- RuO4 (C2/c), -2% biaxial strain in the (100) plane: GW (G0W0 from r2SCAN) calculated direct gap Eg,dir 4.785 eV
- GeI₄ (C2/c): r2SCAN+D3(BJ) effective mass of electrons 1.49 mₑ
- SrVS3 (Pm-3m), on the lattice of SrSiS3: vdW-DF2 N(E) within ~0.2 eV of EF 0.923 states/eV per atom, spin polarisation of the electronic states near the Fermi level 81.74 %, c11 62.13 GPa, c12 62.10 GPa, c44 29.16 GPa, max. atomic spin moment ms 1.375 Bohr magnetons
- Co₉B₂Ge₄ (I4̄2m), ε_[001] = +3%, uniaxial: r²SCAN cell volume per atom 11 Å³ per atom
- Re₃S₄Se₂ (P3m1): r2SCAN-L N(E) within ~0.2 eV of EF 0.955 states/eV per atom
- Pt₂Ga₅ (R3̄m): r²SCAN ρ 9.871 g/cm^3, mean nearest-neighbor separation 2.544 Å, cell parameter a 4.071 Å, lattice constant c 25.98 Å, average distance from the Ga site to its first coordination shell 2.742 Å
- Zr4C3P (R-3m): WC N(E) within ~0.2 eV of EF 0.174 states/eV per atom
- CsK₂RhO₂ (I4/mmm), (001)-plane biaxial strain: +1%: r²SCAN magnetization M 0.3 μB/atom